rutile SnO2 (P42/mnm), (101) surface, 5.3 Å film by r²SCAN+SOC => ionization energy 7.55 eV; vs experimental value: SnO2 (P42/mnm): ionisation energy = 8.6 eV
monoclinic Ca₂Mg₁₀Al₃Ga intermetallic (C2, No. 5) by DFT-HSE06 => theoretical band gap 0.00 eV
TiAl3-type Pd₃In (I4/mmm, No. 139), W replacing Pd (site 2 of 2), 1/24 substitution by DFT-HSE06 => density of states within about 0.4 eV of the Fermi level 0.346 states/eV per atom
trigonal AgAl₅ intermetallic (P-3m1, No. 164), Si replacing Al (site 1 of 3), 1/20 substitution by HSE12s => density of states within about 0.4 eV of the Fermi level 0.343 states/eV per atom
Ti2PdCu2Zn2 (R-3m) by DFT-r2SCAN => net moment 0.16 μB/atom
tetragonal monostrontium ruthenate (I4/mcm, No. 140), Si replacing O (6-fold site), 1/24 substitution by DFT-r2SCAN => lattice constant a 5.537 Å, lattice constant c 8.194 Å, mean distance from the doped site to its 2 nearest neighbours 2.054 Å, change in volume per atom 3.538 %
MnNiSTe (R3m), sheet, 1 layer by DFT-r2SCAN (remark: doubtful) => net moment 0.86 μB/atom
monoclinic Ir₄Al₂InSn₃ intermetallic (Pm, No. 6) by DFT-HSE06 => density of states within about 0.4 eV of the Fermi level 0.249 states/eV per atom, energy of mixing from Ir4In3Sn3 and Ir4Al3Sn3 in the P2/m structure -4.951 meV/atom